Calculated properties

AlN(0001), with NH2 on three in four of the top Al atoms and NH3 on the rest, surface N atom (bonded to 3 H and Al; donating 3 H bonds to N; level with the surface's top heavy atom; one of 3 alike)
functional: PBEsol ΔSCF on r2SCAN+rVV10 geometries
remark: its lab check passed, but had no case like this; the slab has an unscreened polarization field; the slab's own field lowers the top's lines by roughly 0.55 eV against the substrate's
nitrogen 1s core-electron binding energy shift (ΔCEBE) from the same level in the substrate: 2.43 eV

zinc blende AlN with Zn on 8.33% of the cation sites and Ti on 8.33% of the cation sites, stress-free, one quasi-random Al40Zn4Ti4N48 cell
functional: r2SCAN+rVV10
Al effective coordination number: 4.0
average bond length l_av of Al: 1.891 Å
Ti effective coordination number: 4.0
average bond length l_av of Ti: 1.916 Å
Zn effective coordination number: 4.0
average bond length l_av of Zn: 2.022 Å

alpha-GaN, nitrogen-aluminum pair (N_i–Al_Ga), charge 0, spin 1/2, about C1 symmetry, nucleus: Ga with 4 N at 1.91 to 1.95 Å, 2.49 Å from the atom with the most spin
functional: PBEsol on HSE06 geometries
⁶⁹Ga nuclear quadrupole coupling eQV_zz/h: 31.6 MHz
Voronoi spin population of the atom: 0.036 electrons

the aqueous conversion of [Bi(NH3)5(H2O)2]³⁺ (distorted pentagonal bipyramidal, singlet) to [Bi(NH3)5]³⁺ (square pyramidal, singlet), balanced by liquid water
functional: LC-ωPBE-D3(BJ)/SMD//B3LYP-D4 with no outer waters
remark: not checked against measurements
standard-state Gibbs free energy change (25 °C): -13.8 kJ mol⁻¹

gaseous HfCp2Me2, name: bis(cyclopentadienyl)dimethylhafnium
functional: binary-encounter-Bethe (BEB) theory on Hartree-Fock orbitals with an ωB97M-V threshold
remark: not checked against measurements; its ionization threshold is unsure; Hartree-Fock's electronic state may differ from DFT's
70 eV total electron ionisation (EI) cross-section: 31.6 Å²
100 eV total electron ionisation (EI) cross-section: 30.6 Å²
200 eV total electron ionisation (EI) cross-section: 24.2 Å²
500 eV total electron ionisation (EI) cross-section: 14.1 Å²
1000 eV total electron ionisation (EI) cross-section: 8.53 Å²

reaction AlCpCl2* → AlCpCl* + Cl* on Al-terminated γ-TiAl(110)
functional: RPBE//rev-vdW-DF2
remark: this method puts whole depositions too far uphill
reaction energy with each species adsorbed separately: 0.07 eV

TaCl5 on the 2×1 reconstructed Si(100) surface terminated by one Cl per dimer atom, coverage 0.85 per nm², intact
functional: RPBE-D3//r2SCAN+rVV10
remark: not checked against measurements
adsorption energy (negative if bound): -0.27 eV

monoclinic MoO2Cl2 (Cc)
functional: rev-vdW-DF2
remark: has imaginary modes
volume per atom: 21.2 Å^3/atom

zinc-blende BP (F-43m), nitrogen substitutional on phosphorus (NP), with the pure elements as reservoirs
functional: HSE
remark: not checked against measurements
formation energy (E_F = E_g/2): 1.65 eV
lowest-formation-energy charge state at midgap: 0.00 e
formation energy (charge 0, Fermi level at VBM): 1.65 eV

gas-phase dissociative ionization e⁻ + PH2(SiMe3) → PH2 + SiMe3⁺ + 2 e⁻
functional: CCSD(T)//ωB97X-D3(BJ)
remark: not checked against measurements
thermochemical onset at 0 K: 9.47 eV

the Σ3 (55-1)/(117)[1-10] asymmetric tilt grain boundary in fcc Rh
functional: r²SCAN
remark: not checked against measurements
interfacial work of separation: 4.31 J m⁻²

HF-adsorbed β-Si3N4(10-10) (3.0 molecules/nm², initially bare), reaction HF(g) → HF(surface, split or whole), 1.32 nm² cell
functional: RPBE//r2SCAN+rVV10
remark: not checked against measurements; a rebuilt layer, which a real surface needn't reach
integral reaction energy at this coverage, averaged from zero coverage: -4.19 eV
interval-averaged reaction energy (coverage from 2.3/nm² to the current coverage): -3.91 eV

monoclinic HfO2 (P21/c), C on O's site next to Si on Hf's site, charge +3, spin 1/2, on the O site with 3 Hf at a mean 2.08 Å, about C1 symmetry, nucleus: Si with 4 O at 1.71 to 1.83 Å and 1 C at 1.84 Å, part of the defect, 1.84 Å from the atom with the most spin
functional: r2SCAN on HSE06 geometries
remark: the isotropic part lacks core polarization
²⁹Si Fermi contact term: -53.7 MHz
anisotropic HF interaction constant b for ²⁹Si (defined by A∥ = a + 2b): -5.74 MHz

one Zn atom on free-standing monolayer 1H-MoSe2 with two Se vacancies, one in each face and as close as they can be
functional: rev-vdW-DF2 on r2SCAN+rVV10 geometries
remark: not checked against measurements; assumes that the spin changes freely
penetration barrier through the sheet from the landing site: 2.46 eV

gaseous ZrCl2⁻, doublet, anion of: zirconium dichloride
functional: ωB97X-D3(BJ)
Zr–Cl distance (center to ligand): 2.417 Å
Cl–Zr–Cl angle: 180 degrees

clean amorphous InGaZnO4 surface, C atom (bonded to 2 H and C, and to O of the surface) of intact adsorbed C2H4, coverage 0.86 per nm²
functional: r2SCAN ΔSCF on r2SCAN+rVV10 geometries
remark: not checked against measurements; one small patch, and a learned potential made the glass; a bond of the surface opens
C 1s core-electron binding energy shift (ΔCEBE) relative to C bound to 2 H and C in an isolated C2H4 molecule: 0.76 eV
C 1s chemical shift in the initial-state approximation, referenced to carbon bonded to 2 H and one C in the free C2H4 molecule: 2.00 eV
C 1s final-state shift vs. C with 2 H and one C as nearest neighbors in C2H4 vapor: -1.24 eV

bare C54-TiSi2(001), Br atom (bonded to H, and to Ti of the surface) of intact adsorbed HBr, coverage 0.64 per nm²
functional: PBEsol ΔSCF on r2SCAN+rVV10 geometries
remark: not checked against measurements; the thin slab distorts; the surface is metastable, as it has a lower form; at best metastable, as a reacted form is lower
Br 3d5/2 binding energy shift relative to Br bonded to H in gas-phase HBr (work function of the adsorbate-free surface added): -2.47 eV

P on Ti's site in amorphous TiN, mean over sites
functional: RPBE on r2SCAN geometries
remark: not checked against measurements; a learned potential made the glass; some hops don't start from their lowest state; sites were chosen for an easy hop of the host's atom
migration barrier into a neighboring Ti vacancy: 0.83 eV

orthorhombic Ni2Si (Pnma), carbon interstitial migration, at the highest saddle for diffusion in three dimensions, C next to 3 Ni and 1 Si
functional: r²SCAN
remark: rough, from a coarse k-mesh
relaxation volume ΔV_rel: 10.7 Å^3

the gas-phase reaction Pb(OEt)4 → PbH(OEt)3 + MeCHO
functional: PBE0-D3(BJ)
remark: not checked against measurements
enthalpy change of the reaction at 298 K: 51.1 kJ mol⁻¹
molar reaction entropy Δ_rS_m at 298 K and 1 bar: 178 J/(mol K)

wurtzite ZnO (P63mc), N on O's site next to a vacancy of O, in its lowest form at each charge
functional: r²SCAN
remark: its two charges lie on unlike sites or axes; not checked against measurements
(-/+) CTL above the VBM: 1.08 eV
dε(+1/-1)/dP, referenced to the VBM: -64 meV/GPa
shift per unit pressure of the (+1/-1) trap depth measured from the conduction band edge, E_C − E_T: 75 meV/GPa

wurtzite Al0.75Sc0.25N with 2.08% of the anions replaced by P, stress-free, one quasi-random Al36Sc12PN47 cell
functional: r²SCAN
remark: the same calculation in r2SCAN+rVV10 missed its lab check
in-plane optical dielectric constant (perpendicular to c): 4.87
ion-clamped dielectric constant parallel to c: 5.14

Si_Se point defect in suspended monolayer InSe
functional: rev-vdW-DF2
remark: a lower bound, as the guest's own compounds aren't counted; not checked against measurements
formation energy in charge state 0, In-rich conditions, with Si in equilibrium with diamond-structure Si: 2.01 eV
formation energy in charge state 0, Se-rich conditions, with Si in equilibrium with diamond-structure Si: 2.90 eV

Co(CH3)Cl adsorbed on the Al/Co termination of CoAl(110)
functional: RPBE//rev-vdW-DF2
remark: the same calculation in rev-vdW-DF2 missed its lab check
ΔE_form (ref. Co(s), CH4(g), HCl(g), H2(g)): 0.86 eV

amorphous indium gallium zinc oxide with an atomic ratio of In:Ga:Zn = 2:1:1, O atom (bonded to 1 In, 1 Ga and 1 Zn; 2.45 Å from the defect) at interstitial H (charge +1; as a hydroxyl; nearest metals Zn at 2.6 Å, In at 2.6 Å, In at 2.6 Å, Zn at 3.0 Å and Ga at 3.0 Å)
functional: r²SCAN
remark: such values missed their lab check; a learned potential made the glass
¹⁷O NMR quadrupolar coupling parameter C_Q: 5.33 MHz
EFG tensor asymmetry: 0.69

the gas-phase dissociation HfCpH2⁺ → HfCpH + H⁺
functional: ωB97M-V//ωB97X-D3(BJ)
remark: not checked against measurements; a ground state's spin is unsure; spin-contaminated; a structure keeps a stray imaginary mode
0 K dissociation energy: 10.23 eV

L12 TaIr3, (111) top surface, current along [10-1], single crystal with fully diffuse surfaces
functional: r2SCAN + a Boltzmann size-effect model
remark: not checked against measurements; its bulk resistivity comes from a calculation that missed its lab check
film resistivity ρ at t = 5 nm, T = 295 K: 20.8 micro-ohm cm
film resistivity ρ at t = 10 nm, T = 295 K: 14.8 micro-ohm cm
film resistivity ρ at t = 20 nm, T = 295 K: 11.4 micro-ohm cm

amorphous In-Ga-O with In:Ga = 3:1, O atom (neighbours Ga at 1.83 Å (which has 4 O), In at 2.09 Å (5 O), In at 2.15 Å (5 O); 3.02 Å from the defect) at an O vacancy (charge 0; the missing O was bonded to 3 In and 1 Ga; nearest metals Ga at 1.5 Å, In at 1.8 Å, In at 2.4 Å, In at 3.3 Å and Ga at 3.3 Å)
functional: r2SCAN with half a core hole
remark: such values missed their lab check; a learned potential made the glass
O K-edge XANES onset shift (same atom, with defect minus without): -0.69 eV
shift of the intensity-weighted mean energy of the O K-edge absorption vs. the same atom with the defect absent: -0.09 eV

(101)-oriented α-cristobalite SiO2 with a single-silanol surface concentration of 4.9 × 10¹⁴ cm⁻², surface O atom (bonded to Si, and to Ru of the adsorbate; accepting an H bond from O; 0.4 Å below the adsorbate-free surface's top heavy atom) beside the adsorbed product of the step O-H* + RuCpEt(CO)2 → O-Ru(C5H5)(CO)2* + C2H6, coverage 0.61 per nm²
functional: r2SCAN on r2SCAN+rVV10 geometries
remark: the product may have lower forms
Q_Bader of O (ground state): -1.40 e
Bader charge of O with the core hole (hole charge included): -0.84 e

NH* + O* → OH* + N* on an Co/Si-terminated CoSi(100) slab
functional: rev-vdW-DF2
nitrogen-hydrogen distance in the activated complex (bond being broken): 1.27 Å
H-O separation at the saddle point for the nascent bond: 1.27 Å
rigid-slab imaginary frequency at the first-order saddle point, given as a positive number: 1376 cm⁻¹
transition-state net Bader charge of the adsorbate: -2.65 e
zero-point vibrational energy correction to the forward reaction barrier: -0.12 eV

perovskite CaTiO3 with 1 Ga for Ti and 1 F for O in 8 formula units, lowest arrangement found, stress-free, space group P1
functional: HSE06 on r2SCAN+rVV10 geometries
remark: not checked against measurements
computed energy band gap: 4.00 eV

cubic IrAl (Pm-3m), freestanding [100]-oriented nanowire, 0.59 nm in diameter,, 6 atoms per repeat, as Al3Ir3, 300 K, current along the wire
functional: RPBE on rescaled r2SCAN geometries
remark: not checked against measurements; functionals differ widely on its moments; its moments gain little, and may vanish with more k-points
ballistic Landauer conductance: 4.10 G₀
ballistic conductance per unit cross-sectional area: 1.15 ×10¹⁵ S/m²
per-area ballistic conductance ratio (G/A)/(G/A)_bulk: 3.34
ratio of electrical conductivity to that of the bulk for a common constant relaxation time: 2.23
percentage of ballistic conductance carried by majority-spin electrons: 50 %